Simulation summary

1. Al4IrYSi2 (No. 123): r²SCAN permittivity at 633 nm (ε1) -0.51, permittivity at 633 nm (ε2) 25
2. Cr3Zn3O8 (No. 166): r2SCAN+U permittivity at 633 nm (ε1) 4.2, permittivity at 633 nm (ε2) 0.42
3. Zn2Au4Sr (No. 139): r²SCAN permittivity at 633 nm (ε1) -13, permittivity at 633 nm (ε2) 28
4. AlScSi (No. 63): r²SCAN permittivity at 633 nm (ε1) 4.1, permittivity at 633 nm (ε2) 25
5. ZrNi6Ga (P4/mmm): r²SCAN permittivity at 633 nm (ε1) -8.7, permittivity at 633 nm (ε2) 35
6. Sc5Mg2RuIr2 (P4/mbm): r²SCAN permittivity at 633 nm (ε1) -4.9, permittivity at 633 nm (ε2) 19
7. Zr2V3Co (R-3m): r²SCAN permittivity at 633 nm (ε1) -6.9, permittivity at 633 nm (ε2) 28
8. TlFrH (No. 166): r2SCAN+rVV10 permittivity at 633 nm (ε1) 1.1, permittivity at 633 nm (ε2) 6.9
9. Sc2RuInC (P4/mmm): r²SCAN permittivity at 633 nm (ε1) -0.27, permittivity at 633 nm (ε2) 18
10. Ga4Cu3IrLa2 (No. 115): r²SCAN permittivity at 633 nm (ε1) -7.4, permittivity at 633 nm (ε2) 16
11. NiCoCr2 (No. 47): r²SCAN permittivity at 633 nm (ε1) 17, permittivity at 633 nm (ε2) 31
12. Sn7Zr10 (No. 162): r²SCAN permittivity at 633 nm (ε1) 3.2, permittivity at 633 nm (ε2) 16